Computed values

Q: What does DFT-PBEsol give for Mg replacing Hf in the TiN(001)/m-HfO2(010)/TiN(001) MIM stack (interface 1, m-HfO2 side, 3.2 Å from the electrode's surface plane, site bonded to 7 O, 9.4×10¹³ /cm²) (remark: one site in one model; only its sign was checked against measurements)?
A: The shift of the electron barrier (positive if the effective work function rises) is 0.34 eV.